Relaxed structures from a DFT study of an O vacancy holding one H in amorphous Sn-Zn oxide (Sn:Zn = 1:2)

They can include metastable forms and reference structures, such as a clean host or a free molecule. Learned potentials proposed many of the starting structures, and made any amorphous part.

A periodic cell (HO87Sn22Zn44, charge +1), relaxed in r2SCAN:
154
Lattice="12.4303 0 0 0 12.4303 0 0 0 12.4303" pbc="T T T"
O 5.198 6.144 0.044
H 11.703 2.804 0.138
O 10.671 9.219 0.106
O 6.396 11.735 0.339
O 9.851 11.906 0.346
Zn 0.526 5.831 0.422
Zn 8.026 0.429 0.476
Zn 11.262 0.793 0.571
Sn 9.08 5.847 0.556
O 2.561 6.458 0.619
O 2.605 12.099 0.589
O 6.508 2.493 0.736
O 2.027 9.178 0.704
Sn 6.395 9.649 0.783
Zn 4.592 12.033 1.058
Zn 4.683 2.756 1.277
O 0.874 4.441 1.638
O 0.257 7.51 1.628
O 7.397 5.251 1.652
O 6.799 7.819 1.783
Sn 10.109 10.476 1.773
O 8.826 1.515 1.884
Sn 7.98 3.304 1.861
O 9.677 7.108 1.904
Zn 1.702 10.791 1.889
O 8.13 10.025 1.983
O 12.098 10.946 1.951
Sn 5.53 6.191 2.092
Sn 2.256 7.67 2.242
O 4.295 1.118 2.312
O 11.857 1.378 2.264
O 4.39 4.391 2.398
O 5.319 10.519 2.351
O 10.064 4.202 2.462
O 4.248 7.745 2.455
Sn 12.065 3.303 2.622
Zn 2.448 1.339 2.69
Zn 11.348 7.674 2.907
Zn 2.455 4.541 2.995
Sn 8.343 8.075 3.086
O 10.166 9.102 3.408
O 2.132 9.387 3.363
O 9.967 11.81 3.387
O 1.541 12.216 3.406
Zn 6.926 10.754 3.468
O 1.563 2.805 3.574
Zn 4.117 9.682 3.568
Zn 8.722 0.864 3.678
Sn 11.932 12.183 3.67
O 7.359 3.271 3.775
O 2.284 6.335 3.843
Zn 5.152 0.737 4.079
Zn 5.473 3.869 4.17
O 5.539 5.908 4.204
Sn 10.113 5.207 4.253
O 8.48 6.443 4.294
O 11.633 6.427 4.274
O 6.988 12.405 4.39
O 11.677 3.711 4.501
O 7.496 9.209 4.466
O 4.148 11.603 4.766
Zn 3.922 6.858 4.98
Zn 1.183 9.475 5.031
O 4.839 2.339 5.06
O 12.003 10.647 5.073
Zn 2.359 12.355 5.153
O 11.98 0.978 5.291
O 4.349 8.846 5.303
Zn 10.159 9.724 5.313
Zn 0.75 6.093 5.425
Zn 7.027 5.905 5.534
O 8.848 1.319 5.6
Sn 0.677 2.752 5.672
Zn 8.037 3.101 5.705
Zn 6.249 8.714 5.773
O 9.499 4.457 5.915
O 1.664 4.467 5.985
O 0.94 7.943 6.157
O 2.103 1.462 6.293
Sn 7.675 12.16 6.321
O 2.089 10.734 6.364
O 9.154 10.892 6.505
Zn 10.527 1.422 6.627
O 6.708 4.253 6.588
O 10.12 8.203 6.568
Sn 4.154 10.672 6.586
Zn 4.015 2.028 6.695
O 6.265 10.641 6.692
Zn 0.146 11.43 6.794
O 6.664 7.262 6.904
O 3.658 6.479 6.984
O 11.755 2.874 7.235
Zn 2.961 4.75 7.372
O 11.872 5.938 7.356
Zn 2.572 8.097 7.391
Zn 8.592 7.488 7.52
O 4.081 0.1 7.559
Sn 11.803 7.929 7.646
Sn 10.556 4.472 7.733
O 9.015 3.052 7.916
O 7.166 0.69 8.002
O 4.185 9.222 7.992
O 11.874 9.951 7.973
O 3.578 3.174 8.181
Zn 10.097 10.847 8.207
O 10.068 0.433 8.287
Zn 2.288 0.483 8.277
O 8.985 5.722 8.328
Zn 5.061 7.038 8.322
Sn 7.404 4.507 8.442
Zn 6.543 9.748 8.449
O 0.467 12.403 8.393
O 1.184 8.011 8.793
Zn 5.418 0.321 8.985
O 7.82 8.521 8.994
Sn 8.621 1.559 9.249
Zn 0.997 9.97 9.223
O 6.058 5.693 9.341
Zn 11.699 0.987 9.437
O 10.662 7.862 9.569
O 11.192 4.51 9.731
O 5.73 10.951 9.67
O 2.607 10.96 9.85
O 7.458 3.182 9.916
Zn 2.142 6.737 10.003
O 9.578 10.549 10.024
O 2.101 1.354 10.112
O 3.876 7.655 10.111
Zn 4.169 9.715 10.11
O 4.96 1.688 10.227
Sn 3.371 2.911 10.181
O 2.672 4.854 10.291
O 10.279 1.932 10.421
Zn 11.394 6.321 10.352
Sn 9.059 8.648 10.554
O 7.784 0.693 10.884
Zn 7.181 11.285 10.882
Zn 6.473 6.335 11.062
O 0.346 10.299 11.092
Zn 10.927 11.108 11.243
Sn 1.708 12.097 11.234
Zn 6.438 2.262 11.282
O 0.557 7.066 11.283
O 12.24 0.357 11.386
Sn 10.628 3.598 11.416
O 8.346 6.844 11.421
O 7.694 9.568 11.683
Zn 3.494 5.051 12.139
Zn 3.867 7.75 12.115
O 4.789 9.405 12.085
O 3.591 3.161 12.183
O 10.963 5.522 12.21
O 8.886 3.891 12.403
Sn 0.226 8.749 12.357

A periodic cell (HO87Sn22Zn44, charge +1), relaxed in HSE06:
154
Lattice="12.4303 0 0 0 12.4303 0 0 0 12.4303" pbc="T T T"
O 5.171 6.216 0.043
H 11.771 2.856 0.087
O 10.739 9.255 0.182
O 6.446 11.742 0.374
O 9.876 11.897 0.376
Zn 8.073 0.435 0.477
Zn 0.485 5.828 0.452
Sn 9.027 5.864 0.497
Zn 11.33 0.735 0.59
O 2.601 12.051 0.564
O 6.517 2.53 0.734
O 2.508 6.393 0.694
O 2.043 9.133 0.726
Sn 6.432 9.665 0.807
Zn 4.596 11.983 1.05
Zn 4.679 2.755 1.24
O 0.821 4.405 1.638
O 7.384 5.259 1.616
O 0.257 7.516 1.647
O 9.649 7.112 1.839
O 6.787 7.835 1.812
Sn 10.148 10.477 1.801
O 8.798 1.528 1.914
Sn 7.985 3.319 1.863
Zn 1.704 10.79 1.898
O 8.171 10.01 1.966
O 12.119 10.995 1.975
Sn 5.521 6.196 2.069
O 4.292 1.109 2.284
O 11.853 1.381 2.28
Sn 2.228 7.64 2.28
O 4.393 4.393 2.376
O 4.223 7.735 2.418
O 5.369 10.521 2.39
O 10.071 4.16 2.503
Zn 2.468 1.358 2.743
Sn 12.053 3.285 2.66
Zn 2.44 4.549 2.915
Zn 11.31 7.618 2.885
Sn 8.364 8.068 3.059
O 10.187 9.087 3.391
O 2.134 9.371 3.366
O 9.993 11.802 3.407
O 1.554 12.229 3.429
Zn 6.989 10.758 3.468
O 1.558 2.822 3.592
Zn 4.123 9.67 3.553
Zn 8.741 0.853 3.695
Sn 11.953 12.195 3.692
O 7.363 3.33 3.77
O 2.282 6.315 3.853
Zn 5.157 0.709 4.063
Zn 5.448 3.845 4.116
O 5.538 5.906 4.164
O 8.522 6.43 4.243
Sn 10.123 5.176 4.263
O 11.632 6.393 4.259
O 7.003 12.398 4.413
O 11.685 3.703 4.529
O 7.587 9.217 4.457
O 4.146 11.589 4.777
O 4.837 2.32 5.037
Zn 3.928 6.843 4.955
Zn 1.19 9.469 5.043
O 12.023 10.661 5.082
Zn 2.363 12.336 5.183
O 11.974 0.999 5.289
O 4.377 8.832 5.287
Zn 10.153 9.741 5.297
Zn 7.066 5.843 5.44
Zn 0.739 6.08 5.439
O 8.841 1.32 5.616
Sn 0.675 2.75 5.694
Zn 8.032 3.098 5.7
Zn 6.284 8.762 5.715
O 9.495 4.462 5.925
O 1.632 4.46 6.049
O 0.949 7.933 6.167
O 2.095 1.462 6.291
Sn 7.679 12.162 6.336
O 2.114 10.703 6.387
O 9.164 10.916 6.506
Zn 10.524 1.426 6.641
O 6.717 4.256 6.598
O 10.147 8.222 6.558
Sn 4.167 10.656 6.582
Zn 4.005 2.022 6.676
O 6.268 10.646 6.68
O 6.741 7.25 6.759
Zn 0.161 11.406 6.82
O 3.653 6.453 6.962
O 11.746 2.885 7.241
Zn 2.911 4.74 7.45
O 11.844 5.952 7.363
Zn 2.597 8.074 7.425
O 4.08 0.077 7.549
Zn 8.621 7.481 7.481
Sn 11.813 7.936 7.633
Sn 10.557 4.473 7.743
O 9.022 3.056 7.931
O 7.176 0.688 8.007
Zn 5.232 6.918 8.014
O 4.261 9.187 7.974
O 11.873 9.945 7.992
O 3.593 3.148 8.186
Zn 10.092 10.851 8.218
O 10.059 0.437 8.307
Zn 2.297 0.461 8.305
O 8.982 5.718 8.316
O 0.462 0 8.385
Sn 7.427 4.495 8.435
Zn 6.406 9.717 8.455
O 1.17 8.003 8.785
O 7.753 8.514 8.92
Zn 5.414 0.328 8.978
Sn 8.624 1.564 9.259
O 6.068 5.72 9.274
Zn 0.988 9.944 9.254
Zn 11.691 0.99 9.453
O 10.605 7.856 9.548
O 11.174 4.519 9.735
O 5.691 10.96 9.694
O 2.582 10.988 9.835
O 7.45 3.184 9.902
O 9.575 10.507 10.029
O 2.114 1.36 10.137
Zn 2.127 6.777 10.061
O 4.96 1.689 10.236
Sn 3.38 2.91 10.178
O 2.706 4.868 10.207
Zn 4.134 9.742 10.188
O 3.736 7.79 10.318
O 10.268 1.954 10.427
Zn 11.36 6.338 10.355
Sn 8.972 8.627 10.466
O 7.792 0.692 10.882
Zn 7.131 11.295 10.907
Zn 6.371 6.404 11.007
O 0.367 10.281 11.122
Sn 1.702 12.1 11.23
Zn 6.448 2.258 11.283
O 0.52 7.07 11.303
Zn 10.911 11.029 11.284
O 12.245 0.336 11.378
Sn 10.638 3.606 11.422
O 8.286 6.844 11.371
O 7.657 9.536 11.651
O 3.612 3.23 12.147
Zn 3.505 5.13 12.064
O 10.918 5.542 12.198
O 4.779 9.535 12.195
Zn 3.784 7.896 12.268
O 8.906 3.892 12.421
Sn 0.245 8.737 12.38

A periodic cell (HO87Sn22Zn44, net moment 1 μB), relaxed in r2SCAN:
154
Lattice="12.4303 0 0 0 12.4303 0 0 0 12.4303" pbc="T T T"
H 11.835 2.905 0.036
O 4.962 6.277 0.101
O 10.643 9.119 0.118
Zn 8.199 0.402 0.433
O 6.473 11.773 0.419
O 10.002 11.925 0.381
O 2.212 8.544 0.53
O 2.884 11.462 0.516
Zn 11.707 0.626 0.602
O 1.202 1.152 0.595
Zn 0.301 5.699 0.603
Sn 9.059 5.824 0.623
O 6.45 2.571 0.747
Sn 6.464 9.675 0.797
Zn 4.66 12.008 1.141
Zn 4.642 2.765 1.319
O 2.091 5.605 1.301
O 7.293 5.266 1.575
O 0.175 7.496 1.692
O 6.76 7.842 1.833
Sn 10.127 10.458 1.765
O 8.685 1.509 1.926
Sn 7.917 3.317 1.889
O 9.631 7.13 1.945
Zn 1.721 10.833 1.939
O 8.145 10.021 2.032
O 12.122 10.911 1.956
Sn 5.52 6.206 2.142
Zn 2.231 1.357 2.186
O 4.196 1.126 2.297
Sn 2.18 7.498 2.305
O 11.51 1.401 2.4
O 9.849 4.313 2.408
O 4.158 7.677 2.427
O 5.335 10.45 2.361
Sn 12.052 3.3 2.464
O 4.51 4.388 2.496
Zn 11.286 7.691 2.992
O 1.565 3.004 3.122
Zn 2.608 4.611 3.064
Sn 8.314 8.107 3.132
O 2.066 9.344 3.259
O 1.474 12.301 3.335
O 9.939 11.747 3.428
O 10.142 9.116 3.457
Zn 4.083 9.592 3.502
Zn 6.9 10.784 3.496
Zn 8.754 0.853 3.686
Sn 11.89 12.227 3.683
O 7.397 3.421 3.83
O 2.276 6.356 4.018
Zn 5.084 0.826 4.052
Sn 10.054 5.181 4.226
Zn 5.52 3.919 4.269
O 5.525 5.993 4.281
O 11.59 6.397 4.301
O 6.956 0.014 4.378
O 11.632 3.677 4.378
O 8.462 6.491 4.351
O 7.461 9.239 4.509
O 4.16 11.637 4.701
Zn 2.385 0.038 5.003
Zn 1.163 9.521 4.987
Zn 3.916 6.891 5.099
O 11.977 10.677 5.081
O 5.041 2.349 5.194
O 11.932 1.01 5.314
O 4.309 8.885 5.294
Zn 10.13 9.815 5.323
Zn 0.666 6.165 5.52
O 8.818 1.364 5.596
Zn 7.021 5.991 5.606
Sn 0.553 2.8 5.688
Zn 7.998 3.144 5.769
Zn 6.201 8.773 5.812
O 2.18 1.703 5.875
O 9.491 4.494 5.929
O 1.55 4.513 6.007
O 0.898 8.036 6.207
O 2.066 10.838 6.221
Sn 7.627 12.222 6.3
Sn 4.103 10.755 6.528
O 9.084 10.931 6.525
Zn 10.493 1.437 6.632
O 6.689 4.35 6.646
Zn 3.927 2.087 6.69
O 10.099 8.351 6.686
O 6.218 10.693 6.715
Zn 0.2 11.497 6.773
O 6.606 7.351 6.99
O 3.6 6.538 7.076
O 11.664 2.958 7.224
Zn 2.875 4.794 7.358
O 11.825 6.035 7.421
Zn 2.516 8.19 7.437
O 4.011 0.17 7.537
Zn 8.561 7.57 7.585
Sn 11.788 8.039 7.734
Sn 10.497 4.549 7.75
O 8.954 3.114 7.928
O 7.143 0.752 7.985
O 4.005 9.385 7.986
O 0.518 0.374 8.072
O 11.948 10.083 8.07
O 3.546 3.26 8.188
Zn 10.089 10.883 8.196
O 10.028 0.456 8.267
O 8.932 5.79 8.35
Zn 5.017 7.059 8.42
Zn 2.339 0.307 8.54
Sn 7.364 4.556 8.512
Zn 6.633 9.848 8.464
Zn 5.403 0.415 8.92
O 1.148 8.065 8.882
O 7.809 8.563 9.09
Sn 8.599 1.59 9.249
Zn 11.713 1.003 9.348
O 6.028 5.728 9.45
Zn 0.988 10.006 9.421
O 5.708 11.041 9.618
O 11.108 4.532 9.749
O 10.7 7.871 9.654
O 7.432 3.198 9.947
O 2.508 11.166 9.928
Zn 2.14 6.767 10.02
Zn 4.117 9.868 10.042
O 9.643 10.522 10.007
O 3.844 7.75 10.068
O 2.131 1.456 10.173
O 4.965 1.739 10.206
Sn 3.397 2.996 10.196
O 10.262 1.946 10.363
O 2.643 4.919 10.364
Zn 11.438 6.295 10.367
Sn 9.094 8.673 10.639
O 7.781 0.708 10.894
Zn 7.059 11.334 10.934
O 12.187 0.196 11.084
Zn 6.387 6.396 11.187
Zn 10.977 11.079 11.219
Zn 6.424 2.266 11.322
O 0.411 10.2 11.289
Sn 10.595 3.554 11.417
O 0.599 6.882 11.373
O 8.29 6.878 11.516
Sn 1.758 12.362 11.501
O 7.814 9.7 11.751
O 5.016 9.437 11.919
Zn 3.865 7.964 12.069
O 3.675 3.256 12.177
Zn 3.318 5.13 12.236
O 10.956 5.508 12.279
O 8.864 3.89 12.39
Sn 0.229 8.601 12.37

A periodic cell (HO87Sn22Zn44, net moment 1 μB), relaxed in HSE06:
154
Lattice="12.4303 0 0 0 12.4303 0 0 0 12.4303" pbc="T T T"
H 11.88 2.958 0.009
O 4.973 6.276 0.101
O 10.7 9.143 0.203
Zn 8.209 0.405 0.436
O 6.49 11.76 0.43
O 9.999 11.909 0.411
O 2.215 8.527 0.532
O 2.862 11.473 0.519
Zn 11.704 0.593 0.627
O 1.179 1.138 0.585
Zn 0.304 5.712 0.591
Sn 9.052 5.839 0.595
O 6.48 2.602 0.733
Sn 6.487 9.674 0.808
Zn 4.656 11.981 1.141
Zn 4.67 2.759 1.302
O 2.101 5.622 1.278
O 7.312 5.271 1.566
O 0.197 7.491 1.705
O 6.766 7.842 1.842
Sn 10.144 10.455 1.797
O 8.67 1.516 1.936
Sn 7.938 3.328 1.887
O 9.615 7.112 1.936
O 8.164 10.006 2.03
Zn 1.709 10.853 1.962
O 12.119 10.953 1.988
Sn 5.533 6.204 2.133
Zn 2.23 1.355 2.164
O 4.203 1.123 2.275
Sn 2.192 7.494 2.299
O 11.499 1.401 2.419
O 9.874 4.284 2.443
O 4.164 7.66 2.416
O 5.353 10.44 2.365
Sn 12.04 3.285 2.495
O 4.526 4.398 2.47
O 1.565 3.024 3.045
Zn 2.614 4.618 3.016
Zn 11.271 7.663 2.966
Sn 8.322 8.096 3.13
O 2.074 9.335 3.25
O 1.465 12.325 3.349
O 9.947 11.741 3.448
O 10.143 9.101 3.455
Zn 4.094 9.564 3.485
Zn 6.919 10.774 3.499
Zn 8.754 0.843 3.689
Sn 11.889 12.243 3.704
O 7.401 3.43 3.813
Zn 5.086 0.825 4.045
O 2.283 6.353 4
Zn 5.521 3.909 4.239
Sn 10.056 5.174 4.234
O 5.526 5.99 4.26
O 11.575 6.391 4.296
O 8.477 6.483 4.344
O 6.962 0.001 4.393
O 11.666 3.684 4.4
O 7.468 9.22 4.499
O 4.153 11.653 4.712
Zn 2.378 0.049 5.013
Zn 1.17 9.527 4.985
Zn 3.918 6.887 5.09
O 11.987 10.69 5.083
O 5.015 2.356 5.175
O 11.915 1.027 5.324
O 4.306 8.889 5.287
Zn 10.137 9.825 5.324
Zn 0.661 6.168 5.504
O 8.808 1.36 5.604
Zn 7.016 5.98 5.588
Sn 0.531 2.803 5.734
Zn 8.004 3.146 5.755
Zn 6.194 8.783 5.798
O 2.158 1.725 5.864
O 9.509 4.48 5.928
O 1.517 4.516 6.034
O 0.891 8.038 6.205
O 2.075 10.837 6.224
Sn 7.632 12.224 6.304
Sn 4.102 10.769 6.519
O 9.082 10.943 6.529
O 6.702 4.342 6.648
Zn 10.478 1.443 6.651
Zn 3.909 2.092 6.681
O 10.107 8.363 6.693
O 6.211 10.709 6.699
Zn 0.212 11.483 6.792
O 6.606 7.348 6.957
O 3.593 6.536 7.075
O 11.651 2.967 7.251
Zn 2.845 4.797 7.374
O 11.799 6.046 7.437
Zn 2.522 8.195 7.439
O 4.003 0.169 7.536
Zn 8.556 7.568 7.564
Sn 11.789 8.041 7.724
Sn 10.489 4.556 7.759
O 8.963 3.114 7.937
O 7.161 0.746 7.986
O 4.026 9.401 7.97
O 0.517 0.384 8.072
O 11.941 10.074 8.075
O 3.518 3.255 8.192
Zn 10.082 10.882 8.208
O 10.023 0.459 8.29
O 8.919 5.783 8.329
Zn 5.025 7.033 8.396
Zn 6.566 9.855 8.449
Sn 7.374 4.544 8.499
Zn 2.334 0.3 8.559
Zn 5.408 0.423 8.909
O 1.141 8.059 8.87
O 7.77 8.577 9.05
Sn 8.607 1.597 9.259
Zn 11.709 0.985 9.368
O 6.042 5.715 9.428
Zn 0.969 9.989 9.44
O 10.659 7.872 9.645
O 5.696 11.053 9.632
O 11.085 4.549 9.753
O 7.448 3.206 9.938
O 2.487 11.163 9.943
Zn 2.143 6.778 10.035
Zn 4.104 9.88 10.049
O 9.645 10.498 10.018
O 3.844 7.768 10.075
O 2.146 1.445 10.198
O 4.976 1.773 10.174
Sn 3.392 2.991 10.191
O 10.258 1.965 10.377
O 2.654 4.914 10.357
Zn 11.421 6.315 10.37
Sn 9.039 8.662 10.579
O 7.784 0.709 10.889
Zn 7.046 11.333 10.949
O 12.178 0.155 11.087
Zn 6.376 6.37 11.172
Zn 6.43 2.273 11.308
O 0.414 10.174 11.303
Zn 10.966 11.026 11.267
Sn 10.612 3.567 11.418
O 0.584 6.902 11.369
O 8.281 6.877 11.495
Sn 1.738 12.355 11.505
O 7.812 9.675 11.743
O 5.029 9.457 11.951
Zn 3.889 7.978 12.082
O 3.693 3.247 12.159
Zn 3.333 5.114 12.233
O 10.945 5.524 12.279
O 8.897 3.901 12.408
Sn 0.243 8.598 12.395

A periodic cell (HO87Sn22Zn44, charge -1), relaxed in r2SCAN:
154
Lattice="12.4303 0 0 0 12.4303 0 0 0 12.4303" pbc="T T T"
O 4.948 6.306 0.096
O 10.639 9.12 0.12
Zn 8.209 0.412 0.43
O 6.48 11.777 0.423
O 10.015 11.94 0.385
O 2.192 8.55 0.54
O 2.879 11.486 0.529
Zn 11.713 0.737 0.58
O 1.272 1.252 0.6
O 6.441 2.53 0.749
Zn 0.256 5.555 0.737
Sn 9.049 5.796 0.655
Sn 6.459 9.68 0.802
Zn 4.666 12.017 1.148
Zn 4.637 2.774 1.323
O 2.162 5.617 1.338
O 7.218 5.26 1.524
O 0.165 7.442 1.691
O 6.745 7.857 1.841
Sn 10.134 10.472 1.769
O 8.699 1.528 1.918
Sn 7.888 3.323 1.887
O 9.613 7.19 1.903
Zn 1.715 10.799 1.926
O 8.146 10.038 2.03
O 12.13 10.902 1.969
Sn 5.499 6.215 2.14
Zn 2.247 1.347 2.244
O 4.214 1.132 2.305
O 9.682 4.419 2.345
Sn 2.176 7.482 2.306
O 11.606 1.453 2.385
Sn 12.241 3.374 2.363
O 4.154 7.695 2.441
O 5.328 10.462 2.367
O 4.516 4.382 2.514
Zn 11.268 7.692 2.975
Zn 2.628 4.601 3.12
Sn 8.312 8.118 3.129
O 2.061 9.33 3.264
O 1.502 12.275 3.344
O 1.629 2.95 3.362
O 9.951 11.777 3.411
O 10.14 9.131 3.463
Zn 4.082 9.578 3.499
Zn 6.9 10.797 3.492
Sn 11.905 12.252 3.649
Zn 8.764 0.878 3.679
O 7.365 3.379 3.832
O 2.278 6.368 4.037
Zn 5.092 0.836 4.063
Sn 10.065 5.158 4.177
O 11.612 3.686 4.268
Zn 5.516 3.929 4.289
O 5.519 6.004 4.287
O 11.563 6.424 4.316
O 8.466 6.497 4.332
O 6.962 0.023 4.38
O 7.446 9.248 4.502
O 4.159 11.657 4.72
Zn 2.38 0.059 5.029
Zn 1.16 9.526 4.99
Zn 3.913 6.9 5.115
O 11.979 10.691 5.069
O 4.99 2.362 5.193
O 11.959 1.012 5.285
O 4.31 8.896 5.301
Zn 10.159 9.803 5.335
Sn 0.588 2.82 5.547
Zn 0.653 6.179 5.518
O 8.839 1.355 5.596
Zn 7.04 6.003 5.592
Zn 8.02 3.145 5.76
Zn 6.203 8.775 5.818
O 9.494 4.505 5.896
O 2.132 1.656 6.017
O 1.564 4.528 5.981
O 0.901 8.044 6.22
O 2.064 10.837 6.231
Sn 7.647 12.211 6.292
Sn 4.101 10.759 6.534
O 9.078 10.896 6.532
Zn 10.539 1.445 6.617
O 6.697 4.357 6.627
Zn 3.915 2.082 6.707
O 10.112 8.343 6.696
O 6.22 10.691 6.719
Zn 0.189 11.496 6.763
O 6.613 7.353 6.993
O 11.691 2.983 7.122
O 3.6 6.543 7.092
Zn 2.867 4.79 7.346
O 11.843 6.032 7.419
Zn 2.512 8.196 7.453
O 4.007 0.164 7.558
Zn 8.57 7.567 7.586
Sn 10.516 4.537 7.715
Sn 11.794 8.029 7.758
O 8.957 3.114 7.904
O 7.128 0.746 7.964
O 3.996 9.396 7.997
O 0.477 0.29 8.144
O 11.943 10.069 8.068
O 10.012 0.442 8.229
O 3.614 3.294 8.191
Zn 10.089 10.867 8.208
O 8.946 5.782 8.327
Zn 5.008 7.052 8.442
Zn 2.316 0.33 8.524
Sn 7.37 4.564 8.493
Zn 6.648 9.841 8.465
Zn 5.402 0.402 8.928
O 1.151 8.071 8.902
O 7.839 8.57 9.091
Sn 8.582 1.579 9.214
Zn 11.674 0.962 9.385
Zn 0.982 10.038 9.425
O 6.049 5.737 9.458
O 5.718 11.028 9.62
O 11.101 4.499 9.717
O 10.716 7.844 9.68
O 7.39 3.171 9.896
Zn 2.132 6.767 10.037
O 9.669 10.511 10.029
O 2.506 11.196 9.956
O 2.121 1.5 10.15
O 3.838 7.763 10.075
Zn 4.107 9.884 10.051
O 4.949 1.7 10.233
Sn 3.423 3.012 10.189
O 10.229 1.924 10.329
O 2.668 4.926 10.348
Zn 11.441 6.251 10.387
Sn 9.107 8.658 10.663
O 7.777 0.704 10.879
Zn 7.066 11.331 10.939
O 12.216 0.183 11.136
Zn 6.4 6.382 11.214
Zn 6.428 2.26 11.318
O 0.392 10.128 11.277
Zn 11.005 11.045 11.263
Sn 10.542 3.545 11.394
O 0.614 6.787 11.408
Sn 1.797 0.002 11.517
O 8.289 6.874 11.536
O 7.796 9.687 11.743
O 4.987 9.471 11.943
Zn 3.852 7.979 12.075
O 3.719 3.288 12.162
Zn 3.297 5.149 12.235
O 10.906 5.492 12.242
H 11.764 2.755 12.326
O 8.8 3.877 12.343
Sn 0.216 8.522 12.35

A periodic cell (HO87Sn22Zn44, charge -1), relaxed in HSE06:
154
Lattice="12.4303 0 0 0 12.4303 0 0 0 12.4303" pbc="T T T"
O 4.957 6.301 0.097
O 10.698 9.142 0.211
Zn 8.219 0.416 0.431
O 6.495 11.763 0.434
O 10.007 11.92 0.41
O 2.196 8.522 0.539
O 2.859 11.497 0.536
Zn 11.723 0.667 0.622
O 1.257 1.246 0.603
Sn 9.053 5.795 0.647
O 6.465 2.555 0.73
Zn 0.253 5.545 0.737
Sn 6.479 9.677 0.812
Zn 4.664 11.992 1.155
Zn 4.663 2.769 1.307
O 2.165 5.618 1.328
O 7.225 5.264 1.507
O 0.184 7.43 1.702
Sn 10.147 10.47 1.799
O 8.684 1.536 1.927
Sn 7.899 3.332 1.88
O 9.593 7.188 1.892
O 6.745 7.86 1.856
O 8.159 10.026 2.032
Zn 1.703 10.82 1.952
O 12.125 10.967 1.983
Sn 5.511 6.212 2.133
Zn 2.251 1.346 2.241
O 4.224 1.13 2.291
Sn 2.183 7.472 2.298
O 11.6 1.458 2.398
Sn 12.246 3.361 2.362
O 9.669 4.431 2.353
O 4.156 7.675 2.43
O 5.343 10.451 2.373
O 4.526 4.391 2.492
Zn 11.249 7.67 2.947
Zn 2.63 4.603 3.092
Sn 8.316 8.114 3.129
O 1.63 2.959 3.336
O 2.064 9.32 3.251
O 9.958 11.776 3.428
O 1.493 12.295 3.362
O 10.143 9.123 3.462
Zn 4.091 9.539 3.478
Zn 6.915 10.789 3.496
Zn 8.762 0.873 3.683
Sn 11.902 12.274 3.669
O 7.365 3.382 3.814
O 2.283 6.37 4.023
Zn 5.096 0.841 4.064
Sn 10.062 5.153 4.174
O 11.621 3.694 4.257
Zn 5.517 3.92 4.262
O 5.519 6.002 4.27
O 11.542 6.421 4.306
O 8.475 6.495 4.325
O 6.969 0.012 4.397
O 7.455 9.235 4.498
O 4.154 11.679 4.737
Zn 2.373 0.068 5.043
Zn 1.166 9.536 4.986
Zn 3.914 6.897 5.109
O 11.987 10.709 5.071
O 4.971 2.372 5.184
O 11.942 1.037 5.287
O 4.307 8.901 5.295
Zn 10.166 9.815 5.336
Zn 0.639 6.192 5.501
O 8.832 1.352 5.605
Sn 0.566 2.833 5.552
Zn 7.034 5.995 5.578
Zn 8.025 3.147 5.747
Zn 6.196 8.787 5.809
O 9.508 4.495 5.887
O 2.11 1.681 5.999
O 1.533 4.536 5.976
O 0.894 8.052 6.218
O 2.071 10.837 6.233
Sn 7.654 12.214 6.298
Sn 4.101 10.774 6.527
O 9.076 10.908 6.538
Zn 10.53 1.459 6.637
O 6.712 4.351 6.631
Zn 3.892 2.089 6.699
O 10.119 8.359 6.707
O 6.214 10.708 6.708
Zn 0.202 11.481 6.784
O 6.61 7.351 6.966
O 11.686 3.004 7.12
O 3.591 6.54 7.092
Zn 2.825 4.793 7.347
O 11.822 6.046 7.424
Zn 2.518 8.201 7.454
O 3.996 0.165 7.558
Zn 8.563 7.569 7.566
Sn 10.512 4.545 7.712
Sn 11.796 8.033 7.75
O 8.973 3.112 7.908
O 7.149 0.741 7.966
O 4.009 9.416 7.982
O 11.939 10.062 8.075
O 0.477 0.297 8.15
O 3.567 3.294 8.191
Zn 10.082 10.864 8.223
O 10.013 0.443 8.25
O 8.937 5.777 8.299
Zn 5.011 7.018 8.431
Sn 7.386 4.552 8.482
Zn 6.588 9.847 8.454
Zn 2.312 0.321 8.55
Zn 5.409 0.41 8.915
O 1.144 8.062 8.89
O 7.801 8.579 9.059
Sn 8.595 1.584 9.221
Zn 11.674 0.936 9.416
O 6.069 5.72 9.444
Zn 0.97 10.021 9.443
O 5.708 11.041 9.634
O 11.075 4.516 9.712
O 10.677 7.842 9.671
O 7.421 3.18 9.888
O 9.67 10.479 10.043
O 2.489 11.197 9.98
Zn 2.132 6.776 10.053
O 3.838 7.779 10.077
Zn 4.096 9.896 10.059
O 2.139 1.492 10.178
O 4.964 1.748 10.188
Sn 3.416 3.015 10.182
O 10.229 1.934 10.342
O 2.681 4.925 10.349
Zn 11.423 6.265 10.392
Sn 9.054 8.639 10.61
O 7.779 0.703 10.871
Zn 7.056 11.328 10.955
O 12.216 0.138 11.155
Zn 6.405 6.346 11.21
Zn 6.437 2.266 11.298
O 0.388 10.085 11.283
Zn 10.996 10.984 11.311
Sn 10.559 3.556 11.387
O 0.601 6.793 11.407
Sn 1.786 0.005 11.529
O 8.292 6.866 11.526
O 7.793 9.66 11.739
O 4.999 9.487 11.973
O 3.729 3.272 12.146
Zn 3.88 7.988 12.084
Zn 3.313 5.129 12.241
O 10.899 5.506 12.242
H 11.837 2.827 12.269
O 8.834 3.881 12.351
Sn 0.228 8.506 12.373
